DFT results

AlTa2C in #194, niobium interstitial migration by DFT-r2SCAN → magnetic moment of Nb at the transition state 0 μB, transition-state relaxation volume 19.4 Å³, minimum Nb-Al distance at the transition state 2.55 angstrom, minimum Nb-Ta distance at the transition state 2.66 angstrom